Compound, Space group, System, Method, Remark, Result
Pb2Zn2SSe3, R3m, -, optB88-vdW, -, mean electron mass 0.69 m_e
TaMoCr2C2, Pm, -, PBEsol, -, density of states within about 0.2 eV of the Fermi level 0.745 states/eV per atom; shear modulus (Hill average) 149.2 GPa; Young's modulus (Hill average) 382.3 GPa; Poisson's ratio (Hill average) 0.281; longitudinal speed of sound in a polycrystal 7.017 km/s; transverse speed of sound in a polycrystal 3.873 km/s
CoRhNi4Al8, P2/m, -, r2SCAN, -, energy of formation -0.7 eV/atom
carbon ditelluride, Pnma, -, MVS, -, computed band gap 1.1 eV
BeMg3S4, I-42m, -, PBEsol, -, elastic constant C13 56.84 GPa; elastic constant C33 82.98 GPa; elastic constant C44 34.89 GPa; Poisson's ratio (Hill average) 0.336; longitudinal speed of sound in a polycrystal 6.767 km/s; transverse speed of sound in a polycrystal 3.366 km/s
Mg2HgSSe2, Cmc21, lattice parameters set to Cd2HgSSe2 values, r2SCAN, -, mean electron mass 0.21 m_e
HfRe2S3Se2Te, Cm, "(001) in-plane biaxial strain of -2.4%, no out-of-plane cell relaxation", rev-vdW-DF2, doubtful, hole mass (harmonic mean over directions) 1.640 m_e
Co3NiSe4S4, C2/m, -, PET-OMat-S (machine-learned potential), doubtful: it includes the strain energy of another functional's geometry, energy of formation -0.3 eV/atom